Hg$_3$SiF$_6$ (R-3, no. 148) by HSE06 → theoretical E$_g$^dir 3.38 eV
ZrZnInAl (P4/mmm) by r2SCAN → ΔE$_f$ -0.43 eV per atom
GaGeP (Pmn2$_1$, no. 31) by an optimally tuned hybrid (PBE-based) → optimally tuned α$_{SR}$ 26.8 %, Wannier function spread (tuning orbital) 2.22 Å²
CsKP3 (Fmmm) by PBE → ΔE$_f$ -0.48 eV per atom
LiWO$_3$ (Pm-3m, no. 221) by r2SCAN → ΔE$_f$ -2.19 eV per atom
NaCu$_2$S$_2$ (Pnnm, no. 58) by r2SCAN, for the best-conducting or the mean polarisation → lowest plasmon energy for the most conductive or the average polarisation 2.04 eV
LuGaTe$_2$ (Fd-3m, no. 227) by r2SCAN → theoretical E$_g$^dir 1.20 eV
Lu2AgCuTe4 (P-4) by r2SCAN, of the electrons alone, at long wavelengths → double refraction 0.149, refraction index 3.215
Fe2AlSi (Fm-3m) by r2SCAN → mean atomic volume 10.7 Å³ per atom
CsK$_2$As$_7$P$_4$ (P2$_1$/c, no. 14) by r2SCAN+rVV10 → theoretical density 3.45 g/cm^3, E$_{hull}$ (compound itself excluded from the hull) 26 meV/atom, cohesive energy E$_c$ 3.06 eV per atom
β-lithium orthotantalate by r2SCAN (remark: without LO-TO splitting) → highest-frequency Γ mode without LO–TO splitting 808 1/cm
Lu$_2$SnI$_2$ (P-3m1, no. 164) by r2SCAN+rVV10 → hyperbolic bandwidth 0.00 eV, CIELAB chroma 11, CIELAB L* 53, a* 8, CIE 1976 colour parameter b* -8, solar absorptance of a flat surface 68 %
Sc2PtZn (Fm-3m) by PBEsol → theoretical band gap 0.00 eV
YAuAl3 (I4mm) by r2SCAN → theoretical density 6.28 g/cm^3, E$_{hull}$ (compound itself excluded from the hull) -20 meV/atom, cohesive energy E$_c$ 4.32 eV per atom, D(E$_F$) 0.24 per eV per atom
zircon-type lutetium orthovanadate by r2SCAN → theoretical density 6.29 g/cm^3, E$_{hull}$ (compound itself excluded from the hull) -196 meV/atom, cohesive energy E$_c$ 6.64 eV per atom; vs expt.: density 6.23 g/cm³ (zircon type)
YCuS$_2$ (Pnma, no. 62) by r2SCAN → r2SCAN anisotropy ratio (max/min) of the lattice thermal conductivity κ$_L$ at 300 K 1.4, r2SCAN phonon thermal conductivity κ$_{ph}$ in the direction of poorest heat conduction at 300 K 1.45 W/(m K), average frequency-normalised phonon broadening at 300 K at the r2SCAN level 5.8 %, highest principal lattice thermal conductivity (LTC) at 300 K from an r2SCAN phonon BTE calculation 1.98 W/(m K), Λ$_{50}$ at 300 K (phonon BTE, r2SCAN) 26.8 nm, isotope-pure κ$_{ph}$ at T = 300 K, averaged over directions (BTE, r2SCAN) 1.71 W/(m K)
Mg$_2$ZnBN$_3$ (P-6m2, no. 187) by r2SCAN+rVV10 → theoretical Kane energy at the minimum direct band gap 2.35 eV
NaBaLaCl$_6$ (P3, no. 143) by r2SCAN+rVV10 → ε(0) 8.8
LiAu$_2$PS$_4$ (I222, no. 23) by r2SCAN+D4 → ΔE$_f$ -0.47 eV per atom
KMn2PSe (I4mm), transition: Néel by r2SCAN+rVV10 fit to orders → Curie–Weiss temperature Θ$_{CW}$ from exchange parameters fitted to magnetic orderings -2639 K
CdZnTe2 (I-42d) by r2SCAN → high-frequency dielectric constant ε$_∞$ used in the AMSET calculation 7.7, conduction-band deformation potential 6.3 eV, electron mobility μ$_e$ at 300 K along the second-highest-mobility axis (AMSET) 677 cm²/Vs
LaI$_2$F (P6$_3$/mmc, no. 194) by r2SCAN+D4 → theoretical E$_g$^dir 3.02 eV
SrLa$_5$Cd$_2$ (P4/mmm, no. 123) by anisotropic Eliashberg theory in PBEsol → superconducting critical temperature T$_c$ (anisotropic Migdal–Eliashberg) 7.7 K
RbAu$_3$Se$_2$ (P-3m1, no. 164) by r2SCAN, of the electrons alone → refraction index 2.428